Computed values

Task: estimate the SevenNet-l3i5+D3(BJ) (machine-learned potential) result for SrZrSb2O8 (Cmmm).
Answer: Debye temperature derived from elastic moduli 485.8 K

Q: What does r2SCAN give for PtRhNiAl3 (I4/mmm)?
A: The Debye temperature derived from elastic moduli is 429.5 K.

Q: What does PBEsol give for MgHgTe2 (P3m1)?
A: The Debye temperature derived from elastic moduli is 148.5 K.

Task: estimate the HSE06 result for tetragonal Ti2NiPtGe2 (P-4m2, tetragonal).
Answer: Debye temperature derived from elastic moduli 406.5 K

Q: What does r2SCAN give for orthorhombic Mg2HgSe2Te (Cmc21, orthorhombic)?
A: The Debye temperature derived from elastic moduli is 188.5 K.

Task: estimate the PBEsol result for orthorhombic Au3Cu2 (Fmmm, orthorhombic).
Answer: Debye temperature derived from elastic moduli 198.8 K

Q: What does PBEsol give for rhombohedral MoSiC2 (R3m, rhombohedral)?
A: The Debye temperature derived from elastic moduli is 627.2 K.

Task: estimate the PBEsol result for monoclinic ZrTa5Ru6 (P2/m, monoclinic).
Answer: Debye temperature derived from elastic moduli 326.9 K

Task: estimate the PET-OMat-S (machine-learned potential) result for orthorhombic Ti3MoCo2 (Cmmm, orthorhombic).
Answer: Debye temperature derived from elastic moduli 396.4 K

Task: estimate the PET-OMat-S (machine-learned potential) result for Cu3Ag3Sn2Sb2 (Pm).
Answer: Debye temperature derived from elastic moduli 175.0 K

Q: What does r2SCAN give for Al2InGaTeSeS2 (Pm)?
A: The Debye temperature derived from elastic moduli is 210.0 K.

Task: estimate the PBEsol result for orthorhombic BaSr2O3 (Immm, orthorhombic).
Answer: Debye temperature derived from elastic moduli 377.1 K

Task: estimate the PBEsol result for orthorhombic Sc2NiIn2Sn4 (Cmmm, orthorhombic).
Answer: Debye temperature derived from elastic moduli 274.1 K

Q: What does PBEsol give for Ba2CaScTi2O9 (P-3m1)?
A: The Debye temperature derived from elastic moduli is 584.5 K.

Q: What does N12 give for tetragonal SrCaCu2O4 (I4/mmm, tetragonal)?
A: The Debye temperature derived from elastic moduli is 513.6 K.

Task: estimate the HSE06 result for orthorhombic TaPd2Au (Fmmm, orthorhombic).
Answer: Debye temperature derived from elastic moduli 294.1 K

Task: estimate the MACE-MPA-0 (machine-learned potential) result for orthorhombic FeSN (Pmn21, orthorhombic).
Answer: Debye temperature derived from elastic moduli 566.6 K

Q: What does PBEsol give for tetragonal Fr2SnI4 (I4/mmm, tetragonal)?
A: The Debye temperature derived from elastic moduli is 89.47 K.

Task: estimate the PBEsol result for tetragonal Pt2CuIn (I4/mmm, tetragonal).
Answer: Debye temperature derived from elastic moduli 271.2 K

Q: What does PBEsol give for orthorhombic TaNb2 (Cmmm, orthorhombic)?
A: The Debye temperature derived from elastic moduli is 259.9 K.

Task: estimate the PBEsol result for monoclinic Mg2Cr2O7 (C2/m, monoclinic).
Answer: Debye temperature derived from elastic moduli 573.5 K

Task: estimate the PBEsol result for orthorhombic YScInN3 (Pmmn, orthorhombic).
Answer: Debye temperature derived from elastic moduli 589.9 K

Q: What does r2SCAN give for orthorhombic palladium monosilicide?
A: The Debye temperature derived from elastic moduli is 413.6 K.

Task: estimate the PET-OMat-S (machine-learned potential) result for orthorhombic C2Sn5Pb (Pmm2, orthorhombic).
Answer: Debye temperature derived from elastic moduli 165.6 K

Q: What does PBEsol give for orthorhombic Ti3Mo2Pt (Cmmm, orthorhombic)?
A: The Debye temperature derived from elastic moduli is 361.5 K.

Task: estimate the PBEsol result for Li2HCl (R-3m).
Answer: Debye temperature derived from elastic moduli 520.1 K

Task: estimate the SevenNet-0 (machine-learned potential) result for monoclinic HfZr2Ir2Cu (C2/m, monoclinic) (remark: doubtful: it relaxed to a cell whose proportions differ from the given one's by over 8%).
Answer: Debye temperature derived from elastic moduli 174.8 K

Q: What does PBEsol give for Pd8AgGa2 (C2/m)?
A: The Debye temperature derived from elastic moduli is 287.4 K.

Task: estimate the PBEsol result for tetragonal NaLiMnBr4 (I-4, tetragonal).
Answer: Debye temperature derived from elastic moduli 85.19 K

Q: What does PBEsol give for tetragonal tristrontium aluminate (I4/mmm, tetragonal)?
A: The Debye temperature derived from elastic moduli is 550.2 K.

Task: estimate the PET-MAD-S 1.6 (machine-learned potential) result for monoclinic Sr4PSbCl2 (P2/m, monoclinic).
Answer: Debye temperature derived from elastic moduli 240.8 K

Task: estimate the PBEsol result for Zr2PtPd (Pmn21).
Answer: Debye temperature derived from elastic moduli 255.9 K